crystal, symmetry, case, method, remark, result
KLiHI, P4mm, "(100) biaxial strain, ε = -1.5%", PBE+D3(BJ), doubtful, CBM effective mass 0.56 m_0
CdSnO2, P4/nmm, at 1.5 GPa, DFT-PBEsol, -, average DOS within approximately ±0.2 eV of the Fermi level 0.191 states/eV per atom
AlTaO4, Cmmm, -, WC, doubtful: it includes the strain energy of another functional's geometry, ΔE_f -2.9 eV/atom
NaSrTa2O6, Cmmm, "(001) biaxial strain, ε = +2%", LAK, -, mean atomic volume 13 Å3/atom
BaSrRu2O6, Amm2, "(100) biaxial strain, ε = -0.75%", MACE-MPA-0 (machine-learned potential), -, mean atomic volume 13 Å3/atom
Fe5Co, P-3m1, -, DFT-PBE, -, net magnetic moment μ 1.5 Bohr magnetons per atom
Cs2SnI6, Fm-3m, -, DFT-PBE, -, bulk modulus B 13 GPa
ZnCdSn2O6, R3, -, MACE-MPA-0 (machine-learned potential), -, mean atomic volume 13 Å3/atom
MgCdSn2O6, R3, -, HSEsol, -, theoretical lowest direct band-gap energy E_dir 3.139 eV
MgSnAs2, Ima2, on the lattice of MgSnSb2, DFT (r2SCAN), -, theoretical bandgap 0.0 eV
Si2GeO6, C222, "(001) biaxial strain, ε = +0.75%", DFT-PBEsol, -, longest Ge–neighbour distance in the first coordination sphere 1.733 Å; (001) out-of-plane strain -0.946 %
MoWS3Se, P3m1, -, TPSS, doubtful: it includes the strain energy of another functional's geometry, ΔE_f -0.8 eV/atom
WTa3SeTe7, Pm, -, rev-vdW-DF2, -, ΔE_f -0.3 eV/atom
TaMoO4, P2_1/c, under +1.12% shear between [001] and [010], MACE-MPA-0 (machine-learned potential), -, total energy per atom referenced to zero strain 0.470 meV atom⁻¹; shear stress 1.180 GPa
NaLiMn4S8, F-43m, under 15 GPa pressure, DFT (r2SCAN), -, average DOS within approximately ±0.4 eV of the Fermi level 0.368 states/eV per atom; spin polarization P close to the Fermi level -74.81 %; largest local spin magnetic moment μ_spin 2.523 Bohr magnetons
InGaAlP3, P3m1, -, DFT-PBEsol, -, mean atomic volume 22 Å3/atom